Computed values

- transition state of the gas-phase ligand exchange SiH(N(CH3)2)3 + Al(CH3)3 → SiH(CH3)(N(CH3)2)2 + Al(N(CH3)2)(CH3)2, S = 0 pathway: ωB97X-D3(BJ) forming Al–N bond length 1.85 angstrom, Mayer bond index for the forming Al-N bond 0.78
- the aqueous conversion of [Y(C2H4O7P2)(H2O)4]⁻ (capped trigonal prismatic, singlet, ligand bound by 3 phosphoryl O, protonated at alcohol O) to [Y(C2H5O7P2)(OH)(H2O)6]⁻ (dodecahedral, singlet, ligand bound by 1 phosphoryl O, protonated at alcohol O and phosphoryl O), balanced by liquid water; ligand, in any protonation state: 1-hydroxyethane-1,1-diphosphonate: LC-ωPBE-D3(BJ)/SMD//B3LYP-D4 with no outer waters (remark: not checked against measurements) standard-state Gibbs free energy change (25 °C) 53.5 kJ mol⁻¹
- Nb3Al (space group Pm-3n, cubic), substrate-free layer, 1.09 nm thick, parallel to the (111) plane, 15 atomic planes, both outermost planes Al, [1-21] transport at 300 K: r²SCAN (remark: not checked against measurements) Sharvin conductance per unit width 3.14 G₀/nm, area-normalized ballistic conductance 0.223 ×10¹⁵ S/m², ballistic conductance per unit area normalised by its bulk value 0.220, bulk-normalized conductivity (CRTA, same τ as bulk) 0.109
- amorphous-phase Y2O3, reaction Y-O + NH3 → Y-NH2 + H-O of one molecule with one Y-O bond, at one 2.21 Å bond picked as typical, with the attacked Y bonded to 6 O, and the leaving O to 4 Y at angles of 94°, 106° and 132° to the bond, with the molecule beside it, before it reacts: r²SCAN+rVV10 (remark: a learned potential made the glass; other bonds change too) distance between the attacked Y and the leaving O 2.26 angstrom, distance between the attacked Y and the N of the molecule 3.68 angstrom, internuclear distance r from the transferred H to the N of the attacking molecule 1.06 angstrom, d(O_leaving–H_transferred) 1.54 angstrom
- O vacancy near the interface of a HfO2 and SiO2 bilayer on Si(110), HfO2 outermost, in a-SiO2, 0.8 Å from the Si(110)/SiO2 interface (top Si face, interface 1), site bonded to 2 Si: HSE (remark: one site in one model; shallow levels aren't counted) stable charge state at the Si VBM 1 e, stable charge state at the Si CBM 0.00 e
- isolated Pd atom on pristine Pnma-NiSi(010) (b < a, c): r²SCAN+rVV10 (remark: probably depends on the cell's size; the thin slab distorts; the surface is metastable, as it has a lower form) shortest distance to an Si atom at the transition state of the lowest-barrier hop 2.25 angstrom, height h at the TS of the most favorable hop, above the top atom of the clean surface 1.52 angstrom, Bader charge at the transition state for the most favourable hop -0.72 e, adatom local spin magnetic moment, magnitude, by Hirshfeld analysis at the saddle of the minimum-barrier hop 0.00 μB
- vertically stacked bilayer of HfSSe over SnS2 (HfSSe ordered Se-Hf-S from below) in AbC BcA stacking, site order bottom to top, uppercase = anion, coherently strained layers: rev-vdW-DF2 with spin-orbit coupling (remark: not checked against measurements) zone-center VBM energy with the top-side vacuum level set to zero -5.760 eV, layer-resolved VBM weight (layer 1, numbered bottom to top) 0.00 %, layer-resolved VBM weight (layer 2, numbered bottom to top) 100 %, energy of the conduction band bottom at M with the top-side vacuum level set to zero -5.398 eV, CBM weight on layer 1 from the bottom 78 %, CBM weight on layer 2 from the bottom 22 %
- zinc-blende InP (space group F-43m, cubic), native P interstitial (P_i), charge 0, Cs symmetry, local vibrational mode: the 2nd highest of 3 found about its light atoms, in a phonon gap: HSE06 at r²SCAN's lattice (remark: its lab check passed, but had no case like this) ω_harm (64-site cell, 1 k-point) 280 cm^-1